1. Al8C3N4 (R-3m, #166), Sb replacing Al (Sb_Al) (next to 3 C), 1 out of 24: DFT (LDA) density of states N(E) averaged over approximately EF ± 0.4 eV 0.115 states/eV per atom
2. MoRuIrO6(11-20) surface (P3m1, #156), 6.9 Å thick film: DFT-PBEsol (remark: doubtful) density of states N(E) averaged over approximately EF ± 0.2 eV 0.340 states/eV per atom, spin polarization near EF 31.88 %, maximum atom-resolved spin moment 0.885 μ_B
3. Ca4Ru4B3C (I4mm): DFT (LDA) (remark: doubtful: it includes the strain energy of another functional's geometry) formation energy from the elements -0.22 eV atom⁻¹
4. CaAu2Si2(100) surface (I4/mmm, #139), 8.6 Å thick film: hybrid DFT (HSE06) theoretical E_gap 0.00 eV
5. Sc4AgIn2Ga(10-10) surface (R-3m, #166), 5.6 Å thick film: hybrid DFT (HSE06) (remark: doubtful: it includes the strain energy of another functional's geometry) surface energy γ 1.27 J/m^2
6. Cs3RbRhO4 (Cm, #8): hybrid DFT (HSE06) maximum atom-resolved spin moment 1.706 μ_B, median of the energy distribution of optical transitions 7.956 eV, mixing enthalpy with respect to C2/m Cs4RhO4 and C2/m Rb4RhO4 1.307 meV atom⁻¹
7. Sr2AgZn(110) surface (P4/mmm, #123), 5.4 Å thick film: hybrid DFT (HSE06) (remark: doubtful: it includes the strain energy of another functional's geometry) surface energy γ 0.49 J/m^2
8. Ba2Ca2PBiO (I4mm, #107), neutral missing P atom (V_P), periodic cell with 35 atoms: DFT (r2SCAN) average outward movement of the atoms coordinating the defect site 0.057 Å, maximum atomic displacement in the host lattice 0.128 Å
9. URh2B2C (Fmmm): PBEsol+SOC magnetic moment per atom 0.25 μ_B/atom
10. Hf2GeAs3 (P-4m2, #115): DFT (r2SCAN) lattice parameter a 3.690 Å, cell length c 8.174 Å
11. AuNiBi2 (P-3m1), (10-10) surface, 3.8 Å film: hybrid DFT (HSE06) theoretical E_gap 0.00 eV
12. LiFePb2O6, (010) slab, around 8 Å in thickness, indices relative to the ordered structure's axes, outermost Pb exchanged for Zr: DFT (LDA) theoretical E_gap 0.00 eV
13. Ag3AsS4 (silver thioarsenate) (Pmn21, #31), (100)-oriented surface, 11.6 Å thick film: HISS (remark: doubtful: it includes the strain energy of another functional's geometry) surface energy γ 0.28 J/m^2
14. UCuP2 (I4/mmm, #139), As replacing P (As_P) (4-fold site), with 12.5% arsenic: DFT-PBEsol density of states N(E) averaged over approximately EF ± 0.4 eV 1.345 states/eV per atom, spin polarization near EF 56.28 %, total spin magnetic moment of the cell 6.477 μ_B, maximum atom-resolved spin moment 1.374 μ_B
15. YNi2Ga (R-3m, #166): MACE-MPA-0 (machine-learned potential) K0 95 GPa
16. SnGeSi4 (P-3m1), neutral Ge interstitial, 36-atom cell: hybrid DFT (HSE06) density of states N(E) averaged over approximately EF ± 0.4 eV 0.096 states/eV per atom
17. irarsite (IrAsS) (P213, #198): DFT (r2SCAN) formation energy from the elements -0.71 eV atom⁻¹
18. Cd8S5Te3 (Cm, #8), P replacing S (P_S) (site 5 of 5), 1 out of 10: DFT (r2SCAN) lattice parameter a 28.81 Å, b lattice parameter 4.276 Å, cell length c 7.499 Å, doped-site bond distance d_avg, averaged over the 4 nearest neighbours 2.496 Å, relative change in volume per atom -0.179 %
19. Sr2Zn4InAl3 (C222, #21), Ga replacing Zn (Ga_Zn) (site 2 of 3), 1 out of 12: DFT (r2SCAN) substitution energy E_sub -0.39 eV
20. SnPtS3Te (Cm, #8), As replacing Te (As_Te) (site 1 of 2), 1 out of 4: DFT (LDA) density of states N(E) averaged over approximately EF ± 0.4 eV 0.233 states/eV per atom
21. M'-lutetium tantalate, neutral O interstitial (O_i), 24 atoms per supercell, pure elements as reference: DFT-PBEsol E_form 1.22 eV
22. RbKC2(010) surface (Pnma, #62), 14.3 Å thick film: r²SCAN+D3(BJ)-ATM ionization potential (IP) 3.74 eV
23. ScNiCuSn (F-43m, #216): LAK density of states N(E) averaged over approximately EF ± 0.4 eV 0.378 states/eV per atom
24. In3GaV4O16 (C2, #5): DFT (r2SCAN) (remark: doubtful) electron band mass 2.59 m₀